First-principles data

Compound & System & Functional & Remark & Result \\
\hline
a parallel bilayer of WSe2 midway between AbA BcB and AbA CaC stacking & at +2% biaxial strain, sites lettered from the bottom, anions in capitals & rev-vdW-DF2 & not checked against measurements; sensitive to the choice of valence shells & E − E(AbA BcB) 17.91 meV per unit cell; interlayer distance between facing atomic planes 3.272 Å \\
a bilayer of MoSSe (S-Mo-Se from the bottom) on MoSSe (Se-Mo-S from the bottom) midway between AbA BcB and AbA CaC stacking & sites lettered from the bottom, anions in capitals & optB86b-vdW & not checked against measurements; sensitive to the choice of valence shells & E − E(AbA BcB) 16.88 meV per unit cell; interlayer distance between facing atomic planes 3.112 Å \\
bilayer of MoSSe (S-Mo-Se from the bottom) on MoSe2 in AbA AbA stacking & sites lettered from the bottom, anions in capitals, strained to a common lattice & rev-vdW-DF2 & not checked against measurements; sensitive to the choice of valence shells & E − E(AbA BcB) 81.56 meV per unit cell; interlayer distance between facing atomic planes 3.695 Å \\
single-layer WSe$_{2}$ capped with one H-MoSTe layer (S-Mo-Te, Te outermost) in AbA-CaC stacking order & sites lettered from the bottom, anions in capitals, strained to a common lattice & r2SCAN+rVV10 & not checked against measurements & E − E(AbA BcB) 7.78 meV per unit cell; interlayer distance between facing atomic planes 3.157 Å; potential step (top vacuum minus bottom vacuum) 1474.8 mV; frequency of the shearing vibration between rigid layers 14.8 cm⁻¹; interlayer breathing frequency ω$_{LB}$ in the rigid-layer model 27.5 cm⁻¹; net electron gain of the top layer from the bottom layer 1.84 ×10¹² cm⁻² \\